Computed values

At the r²SCAN-D4//ωB97X-D3(BJ) level, the gas-phase dissociative electron attachment e⁻ + TiClBr2 → TiBr2 + Cl⁻ (remark: not checked against measurements) shows a thermochemical threshold at 0 K of 1.08 eV.

According to ωB97M-V//ωB97X-D3(BJ), the gas-phase EI fragmentation pathway Ti(CF3)Cl3 + e⁻ → [TiCl3]⁺ + CF3 + 2e⁻ (remark: not checked against measurements) has a thermochemical threshold at 0 K of 11.07 eV.

According to ωB97M-V//ωB97X-D3(BJ), the gas-phase dissociative electron attachment e⁻ + SiCpMe3 → SiCpMe2 + CH3⁻ (remark: not checked against measurements) has a thermochemical threshold at 0 K of 3.97 eV.

At the B2GP-PLYP-D3(BJ)//ωB97X-D3(BJ) level, the polar dissociation of an isolated CH2Br2 molecule to CH2Br⁺ and Br⁻ by electron impact (remark: not checked against measurements) shows a thermochemical threshold at 0 K of 8.02 eV.

According to PBE0-D3(BJ)//ωB97X-D3(BJ), the gas-phase dissociative ionization e⁻ + Hnacnac → CH3NHC(CH2)CHC(CH3)NCH3 + H⁺ + 2 e⁻ (parent molecule: N,N'-dimethyl-2,4-pentanediimine (enamine)) has a thermochemical threshold at 0 K of 17.21 eV.

According to r²SCAN-D4//ωB97X-D3(BJ), the gas-phase dissociative electron attachment e⁻ + POF → PO + F⁻ (remark: not checked against measurements) has a thermochemical threshold at 0 K of 2.29 eV.

At the B2GP-PLYP-D3(BJ)//ωB97X-D3(BJ) level, the gas-phase dissociative electron attachment e⁻ + TiF4(OMe2) → TiF4⁻ + Me2O (remark: not checked against measurements) shows a thermochemical threshold at 0 K of -0.96 eV.

According to r²SCAN-D4//ωB97X-D3(BJ), the gas-phase dissociative ionization e⁻ + HfCp2 → HfCp⁺ + Cp + 2 e⁻ (remark: not checked against measurements; a ground state's spin is unsure) has a thermochemical threshold at 0 K of 10.55 eV.

At the PBE0-D3(BJ)//ωB97X-D3(BJ) level, the gas-phase dissociative ionization e⁻ + Rh(EtCp)(cod) → Rh(cod) + EtCp⁺ + 2 e⁻ (cod: 1,5-cyclooctadiene) (remark: not checked against measurements; a ground state's spin is unsure) shows a thermochemical threshold at 0 K of 11.69 eV.

According to CCSD(T)//ωB97X-D3(BJ), the gas-phase electron-impact dissociative ionization e + MoO2FCl → MoO2Cl⁺ + F + 2e (remark: not checked against measurements; some of this molecule's thresholds have a large triples correction) has a thermochemical threshold at 0 K of 14.83 eV.

At the PBE0-D3(BJ)//ωB97X-D3(BJ) level, the gas-phase dissociative ionization e⁻ + GaH2(OEt) → GaH(OEt) + H⁺ + 2 e⁻ (remark: not checked against measurements) shows a thermochemical threshold at 0 K of 16.86 eV.

According to ωB97M-V//ωB97X-D3(BJ), the polar dissociation of an isolated CoFCl molecule to CoF⁺ and Cl⁻ by electron impact (remark: not checked against measurements) has a thermochemical threshold at 0 K of 9.38 eV.